DFT results

Calculations on ordered Mg<sub>0.25</sub>Cd<sub>0.75</sub>Se<sub>0.75</sub>Te<sub>0.25</sub> (No. 25) with HSE06 hybrid DFT (remark: doubtful: it includes the strain energy of another functional's geometry) yield a formation enthalpy of -0.70 eV/atom.
Calculations on Ru (No. 229) with GFN1-xTB (tight binding) yield an energy relative to fcc of 540.6 meV/atom.
With r2SCAN meta-GGA, we obtain for Cs<sub>2</sub>PbF<sub>2</sub>Br<sub>4</sub> (No. 12) a formation enthalpy of -1.81 eV/atom.
Calculations on K2SnCl4I2 (I4/mmm) with WC (remark: doubtful: it includes the strain energy of another functional's geometry) yield a formation enthalpy of -1.41 eV/atom.
Calculations on Na<sub>2</sub>SrSe<sub>2</sub> (sodium strontium selenide) (No. 164) (+1% biaxial strain in the (11-20) plane) with HSE06 hybrid DFT yield a calculated lowest direct bandgap of 3.262 eV, a harmonic average of the effective mass of holes over crystal directions of 0.712 m₀, an E<sub>strain</sub> of 0.865 meV/atom and an average in-plane stress (tensile positive) of 0.612 GPa.
Calculations on Co3Ni (P-6m2) (+0.5% biaxial strain in the (0001) plane) with DFT (PBEsol) yield an electronic DOS in a window of about ±0.2 eV centered on the Fermi energy of 0.970 states/eV per atom, an average Fermi velocity of 3.028 10⁵ m/s, a spin polarization near E<sub>F</sub> of -67.48 % and a largest on-site spin moment of 1.692 μ_B.
With vdW-DF2, we obtain for MnPd3 (P63/mmc) a total magnetic moment per atom of 1.20 μB per atom.
Calculations on V4CrCo3 (P4/mmm) (-1% biaxial strain in the (001) plane) with SevenNet-l3i5 (machine-learned potential) yield a cell volume per atom of 12.1 Å³ per atom.
Calculations on AuPbSeF (No. 129) with DFT (PBEsol) (remark: without LO-TO splitting) yield a highest phonon wavenumber at q = 0 (without LO–TO splitting) of 235 cm⁻¹.
With PET-OMAD-S (machine-learned potential), we obtain for tetragonal LaPt<sub>2</sub>Ge<sub>2</sub> a cell volume per atom of 19.1 Å³ per atom.
With PET-MAD-S 1.6 (machine-learned potential), we obtain for the Ba-Al-Cd-Au compound Ba<sub>3</sub>Al<sub>3</sub>CdAu<sub>4</sub> (No. 8) a formation enthalpy of -0.63 eV/atom.
Calculations on ZrTi<sub>2</sub>Se<sub>6</sub> (zirconium titanium selenide) (No. 12) (-2% biaxial strain in the (001) plane) with HSE06+D3(BJ) yield a calculated band gap of 0.00 eV.
With DFT-LDA, we obtain for the Co-Ag-Cu compound Co<sub>2</sub>Ag<sub>2</sub>Cu<sub>3</sub> (No. 8) a total magnetic moment per atom of 0.42 μB per atom.
Calculations on HfPdNi<sub>2</sub>Si<sub>4</sub> (hafnium palladium nickel silicide) (No. 6) with LDA (VWN) yield an electronic DOS in a window of about ±0.2 eV centered on the Fermi energy of 0.433 states/eV per atom.
Calculations on ordered LaAl<sub>0.75</sub>Ga<sub>0.25</sub> (No. 12) with r2SCAN meta-GGA yield a bulk modulus B<sub>0</sub> of 55 GPa.
Calculations on V6MoFe (P4/mmm) with r2SCAN meta-GGA yield a unit-cell parameter a of 4.180 angstrom, a c of 5.971 angstrom, a crystallographic density D<sub>x</sub> of 7.282 g/cm^3, a mean NN distance of 2.554 angstrom, a shortest V–neighbor distance in the first coordination shell of 2.539 angstrom and a longest center-to-vertex distance in the V coordination polyhedron of 3.086 angstrom.
Calculations on CsRb<sub>2</sub>ReO<sub>4</sub> (cesium rubidium rhenium oxide) (No. 82) (-3.6% uniaxial strain along [110]) with r2SCANh yield a calculated lowest direct bandgap of 3.118 eV.
Calculations on 2H-YCuO2 (P63/mmc) with HSE06 hybrid DFT yield a calculated band gap of 4.00 eV. In experiments on YCuO2 (phase not stated), the optical gap is 3.5 eV.
Calculations on C4H12F4O2S2Sn2 (P-1) (at 4.5 GPa) with r2SCAN+rVV10 (remark: doubtful) yield a harmonic average of the effective mass of holes over crystal directions of 1.752 m₀.
Calculations on In<sub>3</sub>Ga<sub>2</sub>N<sub>2</sub>Sb<sub>3</sub> (No. 5) with PET-MAD-S 1.6 (machine-learned potential) yield a cell volume per atom of 23.3 Å³ per atom.
Calculations on O1-NiO<sub>2</sub> (+1.12% shear strain between [11-20] and [1-100]) with DD-r2SCANH (remark: doubtful: the k-points may have missed a band edge, or a crossing of bands) yield a calculated band gap of 2.21 eV.
Calculations on beta-O (No. 166) with rVV10 yield a largest on-site spin moment of 0.646 μ_B and a total energy with respect to the C2/m structure of 4.48 meV/atom.
With HSE06 hybrid DFT, we obtain for MnGa<sub>2</sub>SbO<sub>8</sub> (No. 65) (at 20 GPa) a total magnetic moment per atom of 0.17 μB per atom.
With SG4, we obtain for PbHg<sub>2</sub>STe<sub>2</sub> (No. 156) an elastic tensor component C<sub>44</sub> of 12.45 GPa, a Poisson's ratio (Voigt–Reuss–Hill average) of 0.325, a longitudinal wave velocity of the polycrystalline aggregate of 2.401 km s⁻¹, a v<sub>t</sub> (polycrystal) of 1.222 km s⁻¹ and a Debye temperature Θ<sub>D</sub> from the average sound velocity of 128.3 K.
Calculations on Pd7PbSb2 (Fmmm) with PET-OMat-S (machine-learned potential) yield a bulk modulus B<sub>0</sub> of 118 GPa.
Calculations on foordite (SnNb<sub>2</sub>O<sub>6</sub>) (-3.6% uniaxial strain along [100], other dimensions held) with DFT (PBEsol) yield a harmonic average of the effective mass of holes over crystal directions of 0.712 m₀, an E<sub>strain</sub> of 10.96 meV/atom and a uniaxial stress (tension positive) of -7.209 GPa.
With r2SCAN meta-GGA, we obtain for Ba<sub>2</sub>LaTaO<sub>6</sub> (barium lanthanum tantalum oxide) (No. 12) (-1% uniaxial strain along [100]) a unit-cell parameter a of 10.43 angstrom, a unit-cell parameter b of 6.104 angstrom, a c of 6.158 angstrom, a crystallographic density D<sub>x</sub> of 7.113 g/cm^3, a mean NN distance of 2.181 angstrom and a shortest La–neighbor distance in the first coordination shell of 2.377 angstrom.
Calculations on LiGaCl<sub>4</sub> (lithium gallium chloride) (No. 82) with DD-RSH-CAM yield a calculated band gap of 8.97 eV.
Calculations on the Co-Al compound Co<sub>5</sub>Al<sub>4</sub> (No. 139) (-4.5% biaxial strain in the (001) plane) with DFT (PBEsol) yield a cell volume per atom of 11.3 Å³ per atom.
Calculations on Mg3ZnO4 (Pmmm) with GW (G0W0@PBE) yield a calculated lowest direct bandgap of 5.711 eV.
Calculations on Hf<sub>5</sub>AlC<sub>2</sub> (hafnium aluminum carbide) (No. 187) with r2SCAN meta-GGA yield a formation enthalpy of -0.70 eV/atom.
Calculations on IrCo2Ni2Si10 (R3m) with DFT (PBEsol) yield a formation enthalpy of -0.54 eV/atom.